{"formula": "Al1 Co2 Sb1 Ta2", "sg": "I-42d", "xc": "r2SCAN+rVV10", "shear modulus [GPa]": 107, "Young's modulus [GPa]": 270}
{"formula": "O5 Ta1 V1", "sg": "P21/c", "xc": "r2SCAN+U+rVV10", "shear modulus [GPa]": 38, "Young's modulus [GPa]": 85}
{"formula": "Mo1 Nb1 Si1", "sg": "P-62m", "xc": "DFT (r2SCAN)", "shear modulus [GPa]": 122, "Young's modulus [GPa]": 310}
{"formula": "O6 Sr1 Ta2", "sg": "P-31m", "xc": "DFT (r2SCAN)", "shear modulus [GPa]": 47, "Young's modulus [GPa]": 123}
{"formula": "Al4 C4 Th1", "sg": "P2/m", "xc": "DFT (r2SCAN)", "shear modulus [GPa]": 91, "Young's modulus [GPa]": 225}
{"formula": "Fe1 Pa1 Ru2", "sg": "I4/mmm", "xc": "DFT (r2SCAN)", "shear modulus [GPa]": 34, "Young's modulus [GPa]": 95}
{"formula": "B1 Ni1", "sg": "Cmcm", "xc": "DFT (r2SCAN)", "shear modulus [GPa]": 121, "Young's modulus [GPa]": 318}
{"formula": "I2 Ni1 O6", "sg": "Pa-3", "xc": "r2SCAN+U", "shear modulus [GPa]": 31, "Young's modulus [GPa]": 74}
{"formula": "alpha-GeSe", "xc": "r2SCAN+D4", "shear modulus [GPa]": 20, "Young's modulus [GPa]": 47}
{"formula": "Ca1 Ni1 Si2", "sg": "Cmcm", "xc": "DFT (PBEsol)", "shear modulus [GPa]": 57, "Young's modulus [GPa]": 144}
{"formula": "Hf2 O13 Sn4 Ta2", "sg": "P1", "xc": "DFT (r2SCAN)", "shear modulus [GPa]": 65, "Young's modulus [GPa]": 163}
{"formula": "Cl2 Na2 Nb4 O5", "sg": "I4/mmm", "xc": "DFT (r2SCAN)", "shear modulus [GPa]": 55, "Young's modulus [GPa]": 136}
{"formula": "Sb1 Sc2 Se1", "sg": "R-3m", "xc": "DFT (r2SCAN)", "shear modulus [GPa]": 47, "Young's modulus [GPa]": 118}
{"formula": "O4 Ti1 V1", "sg": "C2/m", "xc": "r2SCAN+U+rVV10", "shear modulus [GPa]": 68, "Young's modulus [GPa]": 181}
{"formula": "Ba2 O6 Pa1 Y1", "sg": "Fm-3m", "xc": "r2SCAN+rVV10", "shear modulus [GPa]": 66, "Young's modulus [GPa]": 170}
{"formula": "C5 Hf2 Ta4", "sg": "C2/m", "xc": "DFT (r2SCAN)", "shear modulus [GPa]": 174, "Young's modulus [GPa]": 427}